We ran PET-OMat-S (machine-learned potential) on the (110) surface of ZrTiFe2 in P4/mmm (4.3 Å film) and found that its surface energy γ is 1.82 J/m^2. We ran r2SCAN+SOC on In substituting for Zn in BaZn3P3 in Pm-3n (1 in 12) (remark: doubtful: it includes the strain energy of another functional's geometry) and found that its substitution energy is 0.26 eV. We ran DFT (r2SCAN) on Pd_i^{0} in Sr2PdIn2Sn4 in I4/mmm (36-atom cell) and found that its largest displacement of a host atom is 0.344 Å. When Nb3Ga2C in P4132 is calculated with DFT-PBEsol, the incompressibility is 204 GPa. We ran DFT (r2SCAN) on Ir5InGa4 (1 1 0) in P4/mmm (4.2 Å film) and found that its surface energy γ is 1.71 J/m^2. When TaWMo2P4 (11-20) in P3m1 (6.4 Å film) is calculated with hybrid DFT (HSE06), the computed band gap is 0.00 eV. We ran DFT-PBEsol on AgSnMnTe3 (0 1 0) in P21/m (8.1 Å film) and found that its mean density of states in a window of roughly ±0.2 eV centred on E_F is 0.326 states/eV per atom, its spin polarisation of the electronic states near the Fermi level is 97.21 % and its maximum atom-resolved spin moment is 3.756 Bohr magnetons. When ScPtAg in P4/nmm is calculated with DFT (r2SCAN), the mean density of states in a window of roughly ±0.2 eV centred on E_F is 0.497 states/eV per atom.